DFT results

gaseous SF6, name: sulfur hexafluoride | binary-encounter-Bethe (BEB) theory on Hartree-Fock orbitals with an ωB97M-V threshold (remark: not checked against measurements; its ionization threshold is unsure) | σ_ion (total, electron impact, 500 eV): 5.17 Å² | σ_ion (total, electron impact, 1000 eV): 3.35 Å²
gaseous BeF2, name: beryllium difluoride | binary-encounter-Bethe (BEB) theory on Hartree-Fock orbitals with an ωB97M-V threshold (remark: not checked against measurements; its ionization threshold is unsure) | σ_ion (total, electron impact, 500 eV): 2.14 Å² | σ_ion (total, electron impact, 1000 eV): 1.37 Å²
gaseous TeF6, name: tellurium hexafluoride | binary-encounter-Bethe (BEB) theory on Hartree-Fock orbitals with an ωB97M-V threshold (remark: not checked against measurements; its ionization threshold is unsure) | σ_ion (total, electron impact, 500 eV): 5.40 Å² | σ_ion (total, electron impact, 1000 eV): 3.48 Å²